Computed values

- cubic Na₈LiV₄Mn₃H₂₄(100) surface (space group Pm3̄m): r²SCAN+rVV10 specific surface energy 0.62 J m-2
- orthorhombic Ti₃Nb₂Fe₃Ru₂Sb₅(110) surface (space group Imm2): PBEsol specific surface energy 1.92 J m-2
- tetragonal VSbO₄ (space group I4₁md): r²SCAN+U heat of formation -2.09 eV per atom
- orthorhombic B₅O₃N₃ (space group Ama2): HSE06 calculated band gap 5.81 eV
- trigonal Zn₂₄ScMo₇O₄₀ (zinc scandium molybdenum oxide) (space group P3), NSP calculation: r²SCAN mass density 5.65 g/cm³, E_coh per atom 4.49 eV per atom, total density of states (TDOS) at EF 0.122 per eV per atom
- triclinic Cs₂₃Ba₃GdNi₄F₄₈ (space group P1): r²SCAN+U heat of formation -2.85 eV per atom
- Cu2HfF8 (space group I422): r²SCAN+U heat of formation -2.85 eV per atom
- rhombohedral ZnSc₂CrO₆ (zinc scandium chromium oxide) (space group R3): r²SCAN+U highest magnetic moment on any atom 1.71 Bohr magnetons, net magnetization 0.22 T, energy of the lowest non-ferromagnetic order relative to the ferromagnetic state 2 meV per magnetic atom
- rhombohedral Ca₄TiO₅ (calcium titanium oxide) (space group R3̄m): r²SCAN+U calculated band gap 0.94 eV
- AlGeBi (space group Pmm2): r²SCAN+rVV10 magnetic moment per atom 0.00 Bohr magnetons per atom
- tetragonal AgHg₆AlTe₈ (silver mercury aluminum telluride) (space group P4̄2m): r²SCAN+rVV10 volume 33.6 Å3/atom
- monoclinic CrGa₄Ge (chromium gallium germanide) (space group C2/m): r²SCAN heat of formation -0.01 eV per atom
- tetragonal MnScN₂ (manganese scandium nitride) (space group I4₁/amd): r²SCAN highest magnetic moment on any atom 3.18 Bohr magnetons, net magnetization 0.00 T, energy of the lowest non-ferromagnetic order relative to the ferromagnetic state -122 meV per magnetic atom
- Ba2NiTe3O12 (space group R-3m), (20-25) surface: r²SCAN+U (remark: perhaps lowered by a distortion) specific surface energy 0.93 J m-2
- monoclinic Ba₆Hf₄ReTcO₁₈ (space group P2/m): r²SCAN bulk elastic modulus 176 GPa
- monoclinic Nb₄ReZnSi₉ (niobium rhenium zinc silicide) (space group C2): r²SCAN magnetic moment per atom 0.00 Bohr magnetons per atom